Q: What does EAM (force field) give for Ti3Pb intermetallic (Cmcm, no. 63)?
A: The lowest optical phonon at the zone centre (negative if imaginary) is 49.35 cm⁻¹.